hybrid DFT (HSE06) predicts that the Mo2WTa3(100) surface in Cmmm (d_slab = 4.6 Å) (remark: doubtful: it includes the strain energy of another functional's geometry) has a surface energy γ of 2.94 J/m².
PET-MAD-S 1.6 (machine-learned potential) gives the Ga2Cu2ScY(11-20) surface in P-3m1 (d_slab = 8.5 Å) a surface energy γ of 1.67 J/m².